zinc telluride (F-43m, No. 216), phosphorus-for-tellurium substitution, N_defect = 1e20 cm^-3, charge state -1, free-carrier scattering omitted
functional: PBEsol (partly with r2SCAN force constants) + T-matrix and Boltzmann transport
remark: the same calculation in r2SCAN missed its lab check on dopants that give free carriers; the defect's scattering is probably a little low
loss of lattice thermal conductivity (LTC) at 300 K: 23 %
Δ(1/κ) at 300 K: 13 m K/kW

carbon (Fd-3m, No. 227), iridium substitutional, N_defect = 1e20 cm^-3, charge state -1, free-carrier scattering omitted
functional: PBEsol (partly with r2SCAN force constants) + T-matrix and Boltzmann transport
remark: the same calculation in r2SCAN missed its lab check on dopants that give free carriers; from a small supercell, whose images affect the defect strongly; the force constants are rough
loss of lattice thermal conductivity (LTC) at 300 K: 85 %
Δ(1/κ) at 300 K: 2.4 m K/kW

β-Si3N4 (P63/m), Bi on Si's site, charge -1, Bi relaxed off the site, like an interstitial beside a vacancy, no free-carrier scattering, 1e20 defects/cm³, averaged over directions
functional: PBEsol (partly with r2SCAN force constants) + T-matrix and Boltzmann transport
remark: the same calculation in r2SCAN missed its lab check on dopants that give free carriers; the defect's scattering is probably a little low; this method makes the pure crystal's conductivity far too high; a defect's relative effect may be much too large
loss of lattice thermal conductivity (LTC) at 300 K: 73 %

indium gallium zinc oxide (R3m, No. 160), strontium-for-indium substitution, ordered structure, charge state -1, phonon-carrier scattering neglected, defect concentration 1×10²⁰ cm⁻³, directionally averaged
functional: HSE06 (partly with r2SCAN force constants) + T-matrix and Boltzmann transport
remark: the same calculation in r2SCAN missed its lab check on dopants that give free carriers; the defect's scattering is probably a little low; the real, disordered material conducts heat much less well; probably a little high, from the phonon mesh
loss of lattice thermal conductivity (LTC) at 300 K: 6.4 %
Δ(1/κ) at 300 K: 2.8 m K/kW

cubic indium(III) arsenide (F-43m, No. 216), boron interstitial, N_defect = 1e20 cm^-3, charge state +1, free-carrier scattering omitted
functional: r2SCAN + T-matrix and Boltzmann transport
remark: this method missed its lab check on dopants that give free carriers; the defect's scattering is probably a little low; the host's gap nearly or wholly closes in this functional
loss of lattice thermal conductivity (LTC) at 300 K: 57 %
Δ(1/κ) at 300 K: 55 m K/kW

diamond cubic silicon (Fd-3m, No. 227), copper interstitial, neutral charge state, 1 unpaired electron, defect concentration 1 × 10²⁰ cm⁻³
functional: HSE06 (partly with r2SCAN force constants) + T-matrix and Boltzmann transport
remark: the same calculation in r2SCAN missed its lab check; leaves out scattering by the defect's spin or reorientation
loss of lattice thermal conductivity (LTC) at 300 K: 52 %
Δ(1/κ) at 300 K: 6.1 m K/kW

3C-SiC (F-43m), interstitial Co, charge +1, 2 unpaired electrons, no free-carrier scattering, 1e20 defects/cm³
functional: HSE06 (partly with r2SCAN force constants) + T-matrix and Boltzmann transport
remark: the same calculation in r2SCAN missed its lab check on dopants that give free carriers; the defect's scattering is probably a little low; leaves out scattering by the defect's spin or reorientation; may not be converged in the phonon mesh; from a small supercell, whose images affect the defect strongly
loss of lattice thermal conductivity (LTC) at 300 K: 60 %
Δ(1/κ) at 300 K: 2.8 m K/kW

monoclinic gallia, iron-for-gallium substitution, Ga octahedral site, q=+1, 2 unpaired spins, no phonon scattering by free carriers, 1E20 cm-3, average over directions
functional: PBEsol (partly with r2SCAN force constants) + T-matrix and Boltzmann transport
remark: the same calculation in r2SCAN missed its lab check on dopants that give free carriers; the defect's scattering is probably a little low; leaves out scattering by the defect's spin or reorientation; the change in the bonds probably reaches beyond the atoms calculated; probably a little high, from the phonon mesh; sensitive to a small gap between the defect's levels
loss of lattice thermal conductivity (LTC) at 300 K: 5.4 %
Δ(1/κ) at 300 K: 3.4 m K/kW

zinc-blende GaP (F-43m), interstitial B, charge +1, no free-carrier scattering, 1e20 defects/cm³
functional: HSE06 (partly with r2SCAN force constants) + T-matrix and Boltzmann transport
remark: the same calculation in r2SCAN missed its lab check on dopants that give free carriers; the defect's scattering is probably a little low; from a small supercell, whose images affect the defect strongly
loss of lattice thermal conductivity (LTC) at 300 K: 73 %
Δ(1/κ) at 300 K: 24 m K/kW

bixbyite indium sesquioxide (Ia-3, No. 206), nickel interstitial, q = +2, S = 2/2, without phonon–carrier scattering, n_def = 1×10²⁰ cm⁻³
functional: r2SCAN + T-matrix and Boltzmann transport
remark: this method missed its lab check on dopants that give free carriers; the defect's scattering is probably a little low; leaves out scattering by the defect's spin or reorientation
loss of lattice thermal conductivity (LTC) at 300 K: 15 %
Δ(1/κ) at 300 K: 13 m K/kW

α-Al2O3 (R-3c), interstitial N, charge +3, no free-carrier scattering, 1e20 defects/cm³, averaged over directions
functional: r2SCAN + T-matrix and Boltzmann transport
remark: this method missed its lab check on dopants that give free carriers; the defect's scattering is probably a little low
loss of lattice thermal conductivity (LTC) at 300 K: 28 %
Δ(1/κ) at 300 K: 9.9 m K/kW

zinc-blende boron arsenide, titanium interstitial, q = +1, S = 3/2, without phonon–carrier scattering, n_def = 1×10²⁰ cm⁻³
functional: PBEsol (partly with r2SCAN force constants) + T-matrix and Boltzmann transport
remark: the same calculation in r2SCAN missed its lab check on dopants that give free carriers; leaves out scattering by the defect's spin or reorientation
loss of lattice thermal conductivity (LTC) at 300 K: 89 %
Δ(1/κ) at 300 K: 6.8 m K/kW

diamond-cubic germanium (Fd-3m, No. 227), chromium interstitial, q = +1, S = 5/2, without phonon–carrier scattering, n_def = 1×10²⁰ cm⁻³
functional: PBEsol (partly with r2SCAN force constants) + T-matrix and Boltzmann transport
remark: the same calculation in r2SCAN missed its lab check on dopants that give free carriers; leaves out scattering by the defect's spin or reorientation; the host's gap nearly or wholly closes in this functional; rough, as an atom is too loosely held to be harmonic; sensitive to a small gap between the defect's levels
loss of lattice thermal conductivity (LTC) at 300 K: 46 %
Δ(1/κ) at 300 K: 17 m K/kW